PET-OMat-S (machine-learned potential) predicts that In2Cu9Ge in I4/mmm (I4/mmm order with 56% unlike pairs) has an energy of formation of 0.03 eV per atom.

AM05 predicts that Al6Ag2NiPt in Amm2 has a density of states within about 0.2 eV of the Fermi level of 0.234 states/eV per atom.